Crystal  Space group  Case  Method  Remark  Result
GaN (wurtzite), Lu content 8.33% of cation sites  -  (0001) film, equibiaxial strain 0%, one SQS realization, cell contents Ga44Lu4N48  r2SCAN+rVV10  -  mean Bader net atomic charge on gallium 1.66 e; mean Bader net atomic charge on lutetium 1.96 e; mean Bader net atomic charge on nitrogen -1.68 e
copper (Cu)  Fm-3m  cleavage fracture on a (111) plane decorated with Ir_Cu substitutional defects, 1 Ir per 4 primitive in-plane unit cells (planar density 4.52 × 10¹⁴ cm⁻²), electrically neutral cell, fracture plane between layers initially 2.06 Å apart  r²SCAN  -  rigid decohesion energy at an opening of 0.25 Å 0.326 J/m²; rigid decohesion energy at an opening of 0.45 Å 0.800 J/m²; rigid decohesion energy at an opening of 0.65 Å 1.287 J/m²; rigid decohesion energy at an opening of 0.9 Å 1.820 J/m²; rigid decohesion energy at an opening of 1.4 Å 2.555 J/m²; rigid decohesion energy at an opening of 2.2 Å 3.101 J/m²
α-cristobalite SiO2(101) with 4.9 F per nm², after adsorbing 4.9 HF per nm²  -  removal of one surface atom as H2O(g), 1.63 nm² cell  HSE06//r2SCAN+rVV10  not checked against measurements; a rebuilt layer, which a real surface needn't reach; an upper bound  ΔE_removal at the most favorable site found, with any ligands drawn from the surface 0.12 eV
wurtzite AlN with Mg on 12.5% of the cation sites and Ti on 12.5% of the cation sites  -  stress-free, one quasi-random Al36Mg6Ti6N48 cell, uniform polarization reversal through the layered hexagonal structure  HSE06 on r2SCAN+rVV10 geometries  -  calculated E_gap (at the transition state) 2.29 eV
aniline adsorbed on Si(100)-(2×1), with one OH and one H on each dimer, and every OH on the same side of the row  -  non-dissociative adsorption, θ = 0.85 nm⁻²  r2SCAN+rVV10  -  adsorbate net charge from Bader analysis 0.05 e; adsorption-induced vacuum level shift -0.24 eV
gaseous Mo(NtBu)2(NMe2)  -  name: bis(tert-butylimido)(dimethylamido)molybdenum  PBE0-D3(BJ)//ωB97X-D3(BJ)  not checked against measurements  vertical ionization energy 6.76 eV; adiabatic IP 6.28 eV; vertical EA 0.76 eV; adiabatic electron affinity (EA_a) 0.99 eV; VDE of the anion 0.98 eV
an isolated pair of neutral S and Tc atoms  -  lowest electronic state found, head-on collision, by centre-of-mass energy  scalar-relativistic ωB97M-V  not checked against measurements  r_min at 1 eV 1.639 Å; r_min at 3 eV 1.577 Å; r_min at 10 eV 1.442 Å; r_min at 30 eV 1.256 Å; r_min at 100 eV 1.010 Å; r_min at 300 eV 0.784 Å
gas-phase DI process e⁻ + Ni(CO)4 → 2e⁻ + Ni(CO)3⁺ + CO  -  -  CCSD(T)//ωB97X-D3(BJ)  not checked against measurements; a large triples correction  thermochemical threshold E_th(0 K) 9.50 eV
bare W(110)  -  reaction HfCp2Me2 → Hf(C5H5)2Me* + Me* (HfCp2Me2 = bis(cyclopentadienyl)dimethylhafnium) at a full inhibitor layer of acetylacetone (enol) (bound by Hacac → C5H7O2* + ½ H2; 2.7 per nm²), less one molecule per cell,, 1.48 nm² cell, gas at 10 Pa  transition-state theory on rev-vdW-DF2//r2SCAN+rVV10  not checked against measurements; no saddle was found; the product can fall back, so it assumes a further step that takes 1 s; the products lie above the transition state; with estimated vibrations  log₁₀ of the net reaction rate per surface site (s⁻¹) at 150 °C, side reactions ignored -11.4; log₁₀ of the net reaction rate per surface site (s⁻¹) at 250 °C, side reactions ignored -9.3; log₁₀ of the net reaction rate per surface site (s⁻¹) at 350 °C, side reactions ignored -9.9
FeSi-type ruthenium monosilicide  -  Sb substituting for Si (SbSi)  HSE06  an unsure finite-size correction; a level near a band edge may be too shallow; spin-orbit coupling matters here, and is left out; a less sure level; this method missed its lab check  (+/0) thermodynamic transition level above the valence band edge 0.42 eV; (+/0) thermodynamic transition level below the conduction band edge 0.33 eV
silicon carbide (SiC)  P6_3mc  one B atom replacing Si at a (6,2) stacking fault (double Shockley type) on the (0001) plane, 4H polytype, Zhdanov notation read towards the Si face, charge state -1  r2SCAN (VASP)  not checked against measurements; uncertain by about 0.01 eV from the potential step across the fault  segregation energy (on the site nearest the fault plane, negative if bound, from the bulk's hexagonal site, from the side of the polar fault on which the guest's energy is lower) 0.178 eV; segregation energy (on the lowest site near the fault, negative if bound, from the bulk's hexagonal site, from the side of the polar fault on which the guest's energy is lower) 0.051 eV
gas-phase dissociative ionization e⁻ + Fe(CO)3(CNMe) → Fe(CO)2(CNMe)⁺ + CO + 2 e⁻  -  CNMe: methyl isocyanide  ωB97M-V//ωB97X-D3(BJ)  not checked against measurements; far from the other functionals; a ground state's spin is unsure  thermochemical threshold E_th(0 K) 7.01 eV
amorphous InGaZnO_x (In/Ga/Zn molar ratio 2/1/2)  -  Zn atom (with a share of the trapped electrons; neighbours O at 1.95, 2.00 and 2.09 Å; nearest metal Zn at 2.50 Å; 1.59 Å from the defect) at an O vacancy (charge 0; the missing O was bonded to 1 In, 1 Ga and 2 Zn; nearest metals Zn at 1.6 Å, Ga at 1.8 Å, Zn at 1.8 Å, In at 2.9 Å and Zn at 3.4 Å)  r²SCAN  not checked against measurements; a learned potential made the glass; with the core hole its sign may differ  initial-state contribution to the Zn 1s binding energy shift from the average over Zn atoms in the defect-free film 0.59 eV; change in the atom's initial-state Zn 1s binding energy on introducing the defect 0.56 eV
β-silicon nitride  -  As substituting for N (AsN), charge state +2, arsenic relaxed from the 6h nitrogen site to an interstitial-like position next to the vacancy  PBEsol  -  on-site IFC of As (softest axis) 8.6 eV/Å²; intermediate principal value of the onsite force-constant tensor Φ_ii of the arsenic atom 9.0 eV/Å²; on-site IFC of As (stiffest axis) 15.9 eV/Å²
a-InGaO (In:Ga = 1:5)  -  O atom (of those within 4 Å) whose 1s level changes most at an O vacancy (charge +2)  LAK on r2SCAN geometries  such values missed their lab check; a learned potential made the glass; some sites aren't minima in HSE06; some sites include a lasting rearrangement of the glass  mean magnitude of the ¹⁷O quadrupolar coupling constant C_Q over 8 sites 4.92 MHz; lowest absolute value of C_Q(¹⁷O) across 8 sites 2.82 MHz; maximum magnitude of the ¹⁷O quadrupolar coupling constant C_Q over 8 sites 6.60 MHz; 1σ width of the distribution of oxygen-17 quadrupolar coupling (C_Q) magnitudes over 8 sites 1.43 MHz
Ca-doped monoclinic HfO2 (P21/c) with Ca on 6.25% of cation sites and charge-compensating vacancies on 3.12% of O sites  -  on a (001) polar-phase template at -2% epitaxial strain, in its own energetically favored orientation, one Hf30Ca2O62 quasirandom configuration  r2SCAN+rVV10  -  average transverse effective charge Z*_T of Ca 2.55 e; average transverse effective charge Z*_T of Hf 5.08 e; average transverse effective charge Z*_T of O -2.54 e
reaction tmm* + O* → CH2C(CH)CH2* + OH* on Ru(10-11)  -  tmm: trimethylenemethane  optB88-vdW//rev-vdW-DF2  not checked against measurements  reaction energy with each species adsorbed separately 0.51 eV
ligand redistribution SiF4(g) + Al(C2H5)3(g) → SiF3CH2CH3(g) + Al(C2H5)2F(g)  -  -  ωB97X-D3(BJ)  -  entropy of the singlet transition state relative to the separated reactants at 298 K and 1 bar -189.4 J/(mol K); ZPE(TS) − ΣZPE(isolated reactants) for the singlet path 9.7 kJ mol⁻¹
a-GaZnO (Ga:Zn = 1:5)  -  Zn atom (bonded to 4 O; 3.09 Å from the defect) at interstitial H (charge -1; as a hydroxyl; nearest metals Zn at 2.2 Å, Ga at 2.3 Å, Zn at 2.5 Å, Zn at 2.6 Å and Zn at 2.7 Å)  HSE06 on r2SCAN geometries  such values missed their lab check; a learned potential made the glass; metals trap two of the electrons, and in HSE06 such forms are almost never as stable as charge +1; includes a lasting rearrangement of the glass  electric quadrupole interaction constant C_Q(⁶⁷Zn) 13.3 MHz
loss of one H atom from adsorbed CH4 to the Ir(111) surface, leaving CH3* and H*, at a CH precoverage of 7.8 per nm²  -  in-plane cell area 1.03 nm²  r2SCAN+rVV10//rev-vdW-DF2  not checked against measurements  reaction energy with each species adsorbed separately 0.14 eV
cobalt (Co)  Fm-3m  freestanding 0.2 nm (111) film, 1 ML, T = 300 K, I ∥ [10-1]  r2SCAN on rescaled PBEsol geometries  not checked against measurements  G_ball/W (ΔE_F = -0.2 eV) 6.47 G₀/nm; G_ball/W (ΔE_F = -0.1 eV) 6.45 G₀/nm; G_ball/W (ΔE_F = +0.1 eV) 5.75 G₀/nm; G_ball/W (ΔE_F = +0.2 eV) 5.63 G₀/nm
gaseous tris(dimethylamido)antimony (Sb(NMe2)3)  -  Sb atom (bonded to 3 N), free molecule  r2SCAN ΔSCF on r2SCAN+rVV10 geometries  its lab check passed, but lacked some of these elements  Sb 3d5/2 chemical shift referenced to the antimony atom bonded to 3 H in the free SbH3 molecule -0.85 eV; Sb 3d5/2 binding-energy shift excluding final-state relaxation, relative to Sb coordinated to 3 H in gaseous SbH3 -0.10 eV; Sb 3d5/2 BE shift due to final-state effects, referenced to Sb with 3 bonded H neighbors in SbH3 vapor -0.75 eV
a-InGaZnO4 at a low density of 5.53 g/cm³  -  O atom (neighbours Zn at 1.96 Å (which has 4 O), Zn at 2.09 Å (4 O), In at 2.11 Å (5 O), In at 2.30 Å (5 O)), pristine, quenched model 7  r2SCAN ΔSCF  not checked against measurements; a learned potential made the glass  ΔBE(O 1s) relative to the O mean in the defect-free film 0.31 eV
Al2O3 in the amorphous state  -  reaction Al-O + CH3OH → Al-OCH3 + H-O of one molecule with one Al-O bond, single 2.08 Å bond picked for low TS energy, attacked Al 5-fold coordinated by O, leaving O 3-fold coordinated by Al with its other bonds at 88° and 125° to this one  r2SCAN on r2SCAN+rVV10 geometries  barely checked against measurements; a learned potential made the glass; other bonds change too; probably about 0.2 eV too low, to judge by coupled cluster on molecules; the search is unsure in glasses with a metal; the attacked bond doesn't fully break; a higher saddle may lie on the way  E(TS) − E(free molecule) − E(empty glass) 1.59 eV
perovskite SrTiO3:La,Al (4 La_Sr + 4 Al_Ti per 8 f.u.)  -  unstressed Cc phase, one quasi-random configuration, a ≤ b ≤ c in the pseudocubic frame  PBEsol  the same calculation in r2SCAN+rVV10 missed its lab check; omits the quantum motion that keeps real SrTiO3 non-polar  soft TO mode frequency for E ∥ a 166 cm^-1; b-axis soft-mode frequency 143 cm^-1; soft phonon frequency for polarization along c 143 cm^-1; proportion of the ionic dielectric response along a arising from the soft phonon 0.35; Δε_soft/ε_ion along b 0.29; soft-mode fraction of the ionic dielectric tensor component ε_ion,cc 0.29
ScCl3/Al3Sc(111) adsorption system (Al/Sc-terminated, 16.4 Al/nm² preadsorbed)  -  in-plane cell area 1.16 nm²  rev-vdW-DF2  the surface itself rearranges  minimum adsorbate–surface Sc–Al distance 2.88 Å; minimum adsorbate–surface Cl–Al distance 2.31 Å; maximum Sc-Cl bond length within the adsorbate 2.55 Å
SrTiO3–LaAlO3 perovskite superlattice with (001) orientation  -  layers alternately 1 and 1 cation planes thick, unstressed cell, SG P4bm  r2SCAN+rVV10  not checked against measurements  mean Sr–X distance (X = bonded atom) 2.694 Å; d_min of Sr bonds 2.620 Å; effective number of nearest neighbors around Sr 11.0; maximum Sr displacement from the ideal position 0.12 Å; mean La–X distance (X = bonded atom) 2.637 Å; d_min of La bonds 2.539 Å
Ta/Al3Ta(110) adlayer system with atomic Ta on the Al termination  -  in-plane cell area 1.4 nm²  RPBE//rev-vdW-DF2  not checked against measurements; lies above a mixture of thinner and denser layers in rev-vdW-DF2  average formation energy per adsorbate with respect to solid Ta, 15.8 adsorbates/nm² 0.66 eV
a-InZnO (In:Zn = 5:1)  -  O atom (bonded to 3 In and 1 Zn at 1.91 to 2.23 Å), pristine, quenched model 2  r2SCAN with semicore states  such values missed their lab check; a learned potential made the glass  electric quadrupole coupling constant C_Q of the O-17 nucleus -1.27 MHz
manganese–bromine neutral-atom pair in isolation  -  lowest-lying state found, central collision (b = 0), energy in the centre-of-mass frame  scalar-relativistic MP2  not checked against measurements  r_min at 10 eV 1.500 Å; r_min at 30 eV 1.287 Å; r_min at 300 eV 0.795 Å; r_min at 1000 eV 0.560 Å
V_O centre in the near-interface region of the SiO2/4H-SiC(1-100) system  -  distance to interface 2 = 0.3 Å, in a-SiO2, Si coordination number 2  r²SCAN  one site in one model; one charge is only metastable; the same calculation in HSE06 missed its lab check  (+2/+1) charge transition level above the VBM of 4H-SiC -0.15 eV; (+2/0) charge transition level above the VBM of 4H-SiC -0.17 eV; (+1/0) charge transition level above the VBM of 4H-SiC -0.18 eV
YNi2Si2  I4/mmm  (110) top surface, current in that plane and perpendicular to [1-11], single crystal with fully diffuse surfaces  r2SCAN + a Boltzmann size-effect model  not checked against measurements; its bulk resistivity comes from a calculation that missed its lab check  295 K resistivity of a 5 nm-thick film 27.5 uOhm cm; 295 K resistivity of a 10 nm-thick film 23.1 uOhm cm; 295 K resistivity of a 20 nm-thick film 20.7 uOhm cm